DFT results

At the WC level, ordered LiZn0.5Cd0.5As (P-4m2, No. 115) (remark: doubtful: it includes the strain energy of another functional's geometry) shows an energy of mixing from LiCdAs and LiZnAs in the F-43m structure of 7.516 meV/atom.